r2SCAN on HSE06 geometries predicts that a Ti substitutional on Al paired with an O substitutional on N in 2H-aluminum nitride (charge -1, spin 3/2, about C1 symmetry, nucleus: Al with 4 N at 1.85 to 1.90 Å, 5.23 Å from the atom with the most spin) has a quadrupole coupling constant C_Q(²⁷Al) of 2.43 MHz and a net spin within the atom's Voronoi cell of 0.016 electrons. HSE06 gives a Zr substitutional on Al paired with a Zn substitutional on Al in alpha-alumina (space group R-3c, #167) (charge -1, spin 1/2, about C1 symmetry, nucleus: Al with 6 O at 1.81 to 2.00 Å, 3.29 Å from the atom with the most spin) a quadrupole coupling constant C_Q(²⁷Al) of -4.19 MHz, a nuclear quadrupole coupling asymmetry η of 0.71, a net spin within the atom's Voronoi cell of 0.005 electrons, a site-projected net spin of s character (PAW sphere) of 0.002 electrons, a l = 1 component of the spin population in the atom's PAW sphere of 0.001 electrons and a d-orbital spin population in the atom's PAW sphere of 0.001 electrons.